YPd6Sn4 (P-6m2) | r²SCAN | R(450 nm) 47 % | R(550 nm) 55 % | R(633 nm) 51 % | R(650 nm) 50 %
Sr2CaGa2Ge2 (Immm, orthorhombic) | r²SCAN | R(450 nm) 49 % | R(550 nm) 44 % | R(633 nm) 41 % | R(650 nm) 40 %
TaW2Mo5 (I4/mmm, tetragonal) | r²SCAN | R(450 nm) 59 % | R(550 nm) 56 % | R(633 nm) 59 % | R(650 nm) 60 %
Sr5Au4Sn (P4/mmm) | r²SCAN | R(450 nm) 24 % | R(550 nm) 48 % | R(633 nm) 62 % | R(650 nm) 65 %
La2Pt3CuSb4 (P-4m2, tetragonal) | r²SCAN | R(450 nm) 50 % | R(550 nm) 52 % | R(633 nm) 49 % | R(650 nm) 48 %
YMn2Al2C (P4/mmm, tetragonal) | r²SCAN | R(450 nm) 45 % | R(550 nm) 48 % | R(633 nm) 55 % | R(650 nm) 56 %
Hf4GeP (P4/mcc, tetragonal) | r²SCAN | R(450 nm) 46 % | R(550 nm) 50 % | R(633 nm) 53 % | R(650 nm) 53 %
CaIn2SnTe4 (P2/m, monoclinic) | r2SCAN+rVV10 | R(450 nm) 48 % | R(550 nm) 49 % | R(633 nm) 51 % | R(650 nm) 51 %